Calculated properties

Within GGA-PBEsol, chromium grain-boundary diffusion along the CSL Σ5 (310)[001] symmetric tilt boundary in face-centred cubic gold (remark: the same calculation in r2SCAN missed its lab check; may depend on the cell's width; metastable, as the host can rebuild around the defect) is found to have a change in diffusion activation energy from bulk to boundary (direction of lowest activation energy) of -0.56 eV and an activation enthalpy of s·δ·Dgb relative to volume diffusion, lowest-energy direction of -0.57 eV.

Al self-diffusion along the Σ11 (332)[1-10] symmetric tilt grain boundary in fcc Al was studied in r²SCAN (remark: this method missed its lab check; may depend on the cell's width), where its change in diffusion activation energy from bulk to boundary (direction of lowest activation energy) equals -0.59 eV.

Within r²SCAN, diffusion of host Ru atoms along the [1-210](20-21) STGB of HCP ruthenium (remark: this method missed its lab check; may depend on the cell's width) is found to have a change in diffusion activation energy from bulk to boundary (direction of lowest activation energy) of -2.30 eV.

Within r²SCAN, Al diffusion along the coincidence interface of Cu(111) with Ta-terminated WC-type TaN(0001) (matched at 4:3 surface cells, rotated by 30°, TaN strained by -0.6% and -0.6%) (remark: this method missed its lab check; an idealized interface; may depend on the cell's width) is found to have a change in diffusion activation energy from bulk to boundary (direction of lowest activation energy) of -0.69 eV and an activation enthalpy of s·δ·Dgb relative to volume diffusion, lowest-energy direction of -0.87 eV.

Ir self-diffusion along the coherent interface of Ir(111) with Ru(0001) (matched at 1:1 surface cells, rotated by 0°, Ru strained by 0.5% and 0.5%) was studied in GGA-PBEsol (remark: the same calculation in r2SCAN missed its lab check; an idealized interface; metastable, as the host can rebuild around the defect), where its change in diffusion activation energy from bulk to boundary (direction of lowest activation energy) equals -0.04 eV.